r2SCAN gives the (100) face of Ba4BiOP [I4mm] (slab thickness = 5.1 Å) an ionization energy of 1.96 eV.

SCAN0 predicts that O11SrTa4 [P6_322] has a computed widest gap near the Fermi level of 6.102 eV and a computed gap between filled and empty levels of 6.102 eV.

r2SCAN gives the La_Y defect in Ir2Mg3Y3Zn [P31m] (substitution level 1/9) a lattice constant a of 7.369 Å, a lattice constant c of 4.057 Å, a mean distance from the doped site to its 11 nearest neighbours of 3.213 Å and a change in volume per atom of 1.116 %.

r2SCAN gives the (110) face of Cu2Sc2Sn [Cmmm] (slab thickness = 15.8 Å) a work function of 3.32 eV.

r2SCAN gives the (001) face of CoPt [P4/nmm] (slab thickness = 14.4 Å) a density of states within about 0.2 eV of the Fermi level of 0.837 states/eV per atom, a spin polarisation near the Fermi level of -62.12 % and a largest spin moment on one atom of 2.177 μB.

optPBE-vdW gives the Ni_Si defect in B20 iron monosilicide (substitution level 1/16) a net spin moment of the cell of 4.088 μB and a largest spin moment on one atom of 0.798 μB.

PBEsol predicts that the Al_Ga defect in Ga2GeMnSr [P2/m] (substitution level 1/12) has a density of states within about 0.4 eV of the Fermi level of 0.490 states/eV per atom, a net spin moment of the cell of 0.001 μB and a largest spin moment on one atom of 0.000 μB.

HSE03 gives the (110) face of BaInSr [F-43m] (slab thickness = 8.6 Å) (remark: doubtful: it includes the strain energy of another functional's geometry) a surface energy of 0.41 J/m².

vdW-DF2 predicts that the Rh_Cu defect in BaCu2O2 [I4_1/amd] (substitution level 1/12) has a net spin moment of the cell of 2 μB and a largest spin moment on one atom of 1.248 μB.

r2SCAN gives InGaAl2B2P6 [P1] a volume of 17.9 Å³ per atom.

r2SCAN predicts that the (100) face of AgCuSb [I4/mmm] (slab thickness = 8.3 Å) has a mean distance to the nearest neighbour of 2.623 Å, a distance between the film's outermost nuclei of 6.530 Å and a shortest distance between two atoms of 2.574 Å.

HSE06 predicts that the v_Ge^0 defect (site 2 of 3) in ordered Sn0.25Ge0.75Se0.25Te0.75 [Pm] (relative to the pure elements, supercell of 32 atoms) (remark: doubtful: it includes the strain energy of another functional's geometry) has a formation energy of 0.37 eV.

PBEsol gives the Ge_Si defect (site 3 of 7) in C8MoSi7 [P3m1] (14.3% Ge doping) a density of states within about 0.4 eV of the Fermi level of 0.121 states/eV per atom.

HISS gives the (101) face of BaGe2Rh2 [I4/mmm] (slab thickness = 11.8 Å) a computed band gap of 0.00 eV.

SOGGA11-X predicts that the P_Se defect (site 1 of 2) in Mg3Se2Te [Cc] (substitution level 1/16) (remark: doubtful) has a computed widest gap near the Fermi level of 2.755 eV.

r2SCAN predicts that the (11-20) face of MoTa3W3 [R3m] (slab thickness = 6.8 Å) has a surface energy of 3.15 J/m².